Simulation summary

- MgTe (space group #129): r²SCAN+rVV10 shifted to the HSE06 gap calculated onset above band gap 0.63 eV, onset of direct absorption at 10 per μm 3.72 eV, direct absorption at 589 nm 0.00 per μm, efficiency of an ideal solar cell 0.5 μm thick by direct absorption 2.7 %